Within DFT-PBEsol, Al substituting for Ge in NbTi3Si2Ge2 in Pmmm (12.5% Al) is found to have a D(E) averaged from about 0.4 eV below to about 0.4 eV above E$_{F}$ of 0.618 states/eV per atom.
A Zr$_\text{Sc}$ center in C15 ScIr$_{2}$ in Fd$\bar{3}$m (substitution level 1/8) was studied in DFT-PBE, where its D(E) averaged from about 0.4 eV below to about 0.4 eV above E$_{F}$ equals 0.809 states/eV per atom.
Within PBE+D3(BJ), Sn$_{3}$GeSe$_{8}$ in C2/m is found to have a D(E) averaged from about 0.4 eV below to about 0.4 eV above E$_{F}$ of 0.175 states/eV per atom.
A Ga$_\text{In}$ center in L12 Pt$_{3}$In (substitution level 1/8) was studied in PW91, where its D(E) averaged from about 0.4 eV below to about 0.4 eV above E$_{F}$ equals 0.650 states/eV per atom.
Within revTPSS, La$_{2}$PdPt$_{3}$Ga$_{3}$Al$_{3}$ in P3m1 is found to have a D(E) averaged from about 0.4 eV below to about 0.4 eV above E$_{F}$ of 0.415 states/eV per atom.
CrSi$_{2}$ in I4/mmm was studied in vdW-DF, where its D(E) averaged from about 0.4 eV below to about 0.4 eV above E$_{F}$ equals 0.134 states/eV per atom.
Within AM05, a V$_\text{S}^{0}$ center (next to 2 Mo and 1 Re) in MoReS$_{2}$Te$_{2}$ in Imm2 (cell size N$_{atoms}$ = 24) is found to have a D(E) averaged from about 0.4 eV below to about 0.4 eV above E$_{F}$ of 0.422 states/eV per atom.
Within DFT-PBE, hcp Cu is found to have a D(E) averaged from about 0.4 eV below to about 0.4 eV above E$_{F}$ of 0.286 states/eV per atom.
Within DFT-PBEsol, a Li$_\text{Ni}$ center (next to 9 Ni and 3 Pt) in FePtNi$_{4}$ in P3m1 (Li doping level: 25%) is found to have a D(E) averaged from about 0.4 eV below to about 0.4 eV above E$_{F}$ of 0.932 states/eV per atom, a spin polarization ratio near the Fermi energy of -41.47 %, a total magnetization of the cell of 4.152 μ_B and a max. atomic spin moment m$_{s}$ of 2.516 μ_B.
A Cl$_\text{S}$ center in Pt$_{2}$SSe$_{3}$ in P3m1 (substitution level 1/4) was studied in PBE+D3(BJ), where its D(E) averaged from about 0.4 eV below to about 0.4 eV above E$_{F}$ equals 0.296 states/eV per atom.
Within LAK, Nb$_{5}$Te$_{2}$S$_{2}$ in C2/m is found to have a D(E) averaged from about 0.4 eV below to about 0.4 eV above E$_{F}$ of 0.501 states/eV per atom.
Within revPBE, HfNbCN in P4/mmm is found to have a D(E) averaged from about 0.4 eV below to about 0.4 eV above E$_{F}$ of 0.364 states/eV per atom.
A Pb$_\text{Sn}$ center (site 6 of 6) in AuCu$_{2}$Sn$_{3}$ in Cm (Pb doping level: 16.7%) was studied in DFT-PBE, where its D(E) averaged from about 0.4 eV below to about 0.4 eV above E$_{F}$ equals 0.377 states/eV per atom.
IrTe$_{2}$ in C2/m was studied in DFT (LDA), where its D(E) averaged from about 0.4 eV below to about 0.4 eV above E$_{F}$ equals 0.279 states/eV per atom.
Within DFT-PBEsol, rock-salt InN is found to have a D(E) averaged from about 0.4 eV below to about 0.4 eV above E$_{F}$ of 0.170 states/eV per atom, a modulus of rigidity (Hill average) of 104.5 GPa, an E$_{Hill}$ of 262.5 GPa, a c$_{11}$ of 286.6 GPa, a c$_{12}$ of 124.9 GPa and a c$_{44}$ of 124.1 GPa.
A neutral P vacancy (5-fold site) in WP2 in Cmc21 (36-atom cell) was studied in DFT-PBE, where its D(E) averaged from about 0.4 eV below to about 0.4 eV above E$_{F}$ equals 0.321 states/eV per atom.
A Ta$_\text{Mo}$ center in alpha-MoSi$_{2}$ in I4/mmm (Ta doping level: 20%) was studied in DFT-PBEsol, where its D(E) averaged from about 0.4 eV below to about 0.4 eV above E$_{F}$ equals 0.230 states/eV per atom.
Within rSCAN, a Mo$_\text{W}^{0}$ center (site 1 of 2) in NbW$_{2}$MoSe$_{8}$ in Pmm2 (cell size N$_{atoms}$ = 24) (remark: doubtful) is found to have a D(E) averaged from about 0.4 eV below to about 0.4 eV above E$_{F}$ of 0.258 states/eV per atom.
An Al$_\text{Cu}^{0}$ center in Al$_{2}$Cu in P$\bar{3}$m1 (cell size N$_{atoms}$ = 27) was studied in DFT-PBEsol, where its D(E) averaged from about 0.4 eV below to about 0.4 eV above E$_{F}$ equals 0.266 states/eV per atom.
A H$_\text{i}^{0}$ center in TiMoS$_{4}$ in P$\bar{6}$m2 (cell size N$_{atoms}$ = 24) was studied in r2SCAN+D3(BJ), where its D(E) averaged from about 0.4 eV below to about 0.4 eV above E$_{F}$ equals 0.216 states/eV per atom.
Lu$_{2}$Zn$_{17}$ in R$\bar{3}$m was studied in BLYP, where its D(E) averaged from about 0.4 eV below to about 0.4 eV above E$_{F}$ equals 0.228 states/eV per atom.
Within PBE+D3(BJ), an As$_\text{S}$ center (next to 3 Ta) in TaMoS$_{2}$Se$_{2}$ in P3m1 (substitution level 1/8) is found to have a D(E) averaged from about 0.4 eV below to about 0.4 eV above E$_{F}$ of 0.377 states/eV per atom.
A S$_\text{Te}$ center (next to 6 In) in In$_{2}$GaTe$_{3}$ in P$\bar{3}$m1 (substitution level 1/12) was studied in DFT (r2SCAN), where its D(E) averaged from about 0.4 eV below to about 0.4 eV above E$_{F}$ equals 0.394 states/eV per atom.
A Pt$_\text{Fe}$ center in B2 CoFe in Pm$\bar{3}$m (substitution level 1/16) was studied in DFT-PBEsol, where its D(E) averaged from about 0.4 eV below to about 0.4 eV above E$_{F}$ equals 0.731 states/eV per atom, its spin polarization ratio near the Fermi energy equals -53.02 %, its total magnetization of the cell equals 68.37 μ_B and its max. atomic spin moment m$_{s}$ equals 2.726 μ_B.
Within DFT-PBE, Ru$_{5}$Rh in Pmm2 is found to have a D(E) averaged from about 0.4 eV below to about 0.4 eV above E$_{F}$ of 0.920 states/eV per atom.
A Ta$_\text{Ti}$ center (site 2 of 2) in Ti$_{4}$Si$_{3}$Ge in Fmmm (substitution level 1/16) was studied in DFT-PBE, where its D(E) averaged from about 0.4 eV below to about 0.4 eV above E$_{F}$ equals 0.621 states/eV per atom.
Within GFN1-xTB (tight binding), an In$_\text{Si}$ center (next to 2 C) in Si$_{2}$CGe in Pmm2 (substitution level 1/16) is found to have a D(E) averaged from about 0.4 eV below to about 0.4 eV above E$_{F}$ of 0.173 states/eV per atom.
Within DFT (r2SCAN), CuSn4 in Ccce is found to have a D(E) averaged from about 0.4 eV below to about 0.4 eV above E$_{F}$ of 0.399 states/eV per atom.
Within DFT-PBEsol, TaNb$_{4}$N$_{5}$ in Amm2 is found to have a D(E) averaged from about 0.4 eV below to about 0.4 eV above E$_{F}$ of 0.146 states/eV per atom.
Within TPSS, a H$_\text{i}^{0}$ center in MgHfB$_{4}$ in Pmmm (cell size N$_{atoms}$ = 24) is found to have a D(E) averaged from about 0.4 eV below to about 0.4 eV above E$_{F}$ of 0.185 states/eV per atom.
Cu$_{3}$ZnO$_{4}$ in Pmmm was studied in PBE+U, where its D(E) averaged from about 0.4 eV below to about 0.4 eV above E$_{F}$ equals 0.624 states/eV per atom.
Hf in Fm-3m was studied in DFT-PBE, where its D(E) averaged from about 0.4 eV below to about 0.4 eV above E$_{F}$ equals 1.396 states/eV per atom.